DFT results

At the transition-state theory on HSE06-D3(BJ)//r²SCAN+rVV10 level, the reaction Co(CO)3(NO) → Co(CO)2(NO)* + CO on amorphous SiO2 film surface with an areal OH density of 4.1/nm² (1.45 nm² cell, gas at 10 Pa) (remark: r2SCAN+rVV10 missed its lab check on sticking probabilities; its electronic state is in doubt; one patch of a glass that a learned potential made; the slab has a lower form) shows an Arrhenius activation energy referenced to the adsorbed state at 250 °C of 1.35 eV, a log10 k_fwd (k_fwd in s⁻¹, adsorbed reactant) at 250 °C of 1.4, a log10 k_r (reverse reaction, k_r in s⁻¹) at 250 °C of 10.7 and a log10 of the reactive sticking probability at 250 °C of -10.0.
At the transition-state theory on optB88-vdW//r²SCAN+rVV10 level, the reaction [C2H3O2]* + CoCp(CO)2 → [C2H3O2]Co(C5H5)(CO)* + CO (CoCp(CO)2 = dicarbonyl(cyclopentadienyl)cobalt) at a full inhibitor layer of acetic acid (bound by AcOH → C2H3O2* + ½ H2; 6.7 per nm²) on bare Cu(111) slab (1.48 nm² cell, gas at 10 Pa) (remark: not checked against measurements; its electronic state is in doubt; with estimated vibrations) shows an Arrhenius activation energy referenced to the adsorbed state at 250 °C of 1.66 eV, a log10 k_fwd (k_fwd in s⁻¹, adsorbed reactant) at 250 °C of -3.4, a log10 k_r (reverse reaction, k_r in s⁻¹) at 250 °C of 10.9 and a log10 of the reactive sticking probability at 250 °C of -16.2.
According to transition-state theory on r²SCAN+rVV10, the reaction HfCl4 → HfCl3* + Cl* at a full inhibitor layer of (dimethylamino)trimethylsilane (bound by SiMe3(NMe2) → SiC3H9* + C2H6N*; 1.1 per nm²), less one molecule per cell, on Ru(0001), with a quarter layer of O in hcp hollows (2×2) (1.76 nm² cell, gas at 10 Pa) (remark: not checked against measurements; with estimated vibrations) has an Arrhenius activation energy referenced to the adsorbed state at 250 °C of 0.63 eV, a log₁₀ of the Arrhenius prefactor for the surface reaction starting from the adsorbed state, in s⁻¹, at 250 °C of 13.1, a log10 k_fwd (k_fwd in s⁻¹, adsorbed reactant) at 250 °C of 7.0, a log10 k_r (reverse reaction, k_r in s⁻¹) at 250 °C of 10.0 and a log10 of the site-normalised forward rate (s⁻¹) at 250 °C, reverse step neglected of 4.1.
According to transition-state theory on rev-vdW-DF2//r²SCAN+rVV10, the reaction O-H* + MoF6 → O-MoF5* + HF (with that O pulled off the surface) on OH-covered m-HfO2(-111) (terminal hydroxyls: 2.3 nm⁻², bridging hydroxyls: 2.3 nm⁻²) (1.31 nm² cell, gas at 10 Pa) (remark: this method missed its lab check on sticking probabilities; a lower path may exist; includes a rearrangement of the surface; the adsorbed and transition states count from slightly different forms of the surface; the adsorbed molecule has a nearly broken bond; with estimated vibrations) has an Arrhenius activation energy referenced to the adsorbed state at 250 °C of 0.56 eV and a log10 k_fwd (k_fwd in s⁻¹, adsorbed reactant) at 250 °C of 7.8.
At the transition-state theory on optB88-vdW//r²SCAN+rVV10 level, the reaction RuO4 → RuO3* + O* at a full inhibitor layer of acetic acid (bound by AcOH → C2H3O2* + ½ H2; 5.6 per nm²), less one molecule per cell, on TiN(100) (clean surface) (1.78 nm² cell, gas at 10 Pa) (remark: not checked against measurements; an unconfirmed saddle; its electronic state is in doubt; with estimated vibrations) shows an Arrhenius activation energy referenced to the adsorbed state at 250 °C of 0.69 eV, a log10 k_fwd (k_fwd in s⁻¹, adsorbed reactant) at 250 °C of 6.5, a log10 k_r (reverse reaction, k_r in s⁻¹) at 250 °C of 11.7 and a log10 of the site-normalised forward rate (s⁻¹) at 250 °C, reverse step neglected of 4.3.
At the transition-state theory on rev-vdW-DF2//r²SCAN+rVV10 level, the reaction AlEt3 → AlEt2* + Et* (AlEt3 = triethylaluminium) at a full inhibitor layer of aniline (bound by aniline → C6H6N* + ½ H2; 2.7 per nm²), less one molecule per cell, on bare W(110) slab (1.48 nm² cell, gas at 10 Pa) (remark: not checked against measurements; with estimated vibrations) shows an Arrhenius activation energy referenced to the adsorbed state at 250 °C of 0.37 eV, a log10 k_fwd (k_fwd in s⁻¹, adsorbed reactant) at 250 °C of 9.5, a log10 k_r (reverse reaction, k_r in s⁻¹) at 250 °C of 7.3 and a log10 of the site-normalised forward rate (s⁻¹) at 250 °C, reverse step neglected of 4.3.
According to transition-state theory on HSE06-D3(BJ)//r²SCAN+rVV10, the reaction [C6H12BO2]* + Ru(tmm)(CO)3 → [C6H12BO2]Ru(tmm)(CO)2* + CO (Ru(tmm)(CO)3 = tricarbonyl(trimethylenemethane)ruthenium) at a full inhibitor layer of pinacolborane (bound by HBpin + H* → BC6H12O2* + H2; 1.7 per nm²) on amorphous Si3N4 with 4.3 NH2 and 4.3 NH per 100 Å² of surface (1.16 nm² cell, gas at 10 Pa) (remark: not checked against measurements; its edge-sharing tetrahedra may be unusually reactive; one patch of a glass that a learned potential made; the slab has a lower form; with estimated vibrations) has an Arrhenius activation energy referenced to the adsorbed state at 250 °C of 2.23 eV, a log10 k_fwd (k_fwd in s⁻¹, adsorbed reactant) at 250 °C of -8.1, a log10 k_r (reverse reaction, k_r in s⁻¹) at 250 °C of 8.6 and a log10 of the reactive sticking probability at 250 °C of -21.2.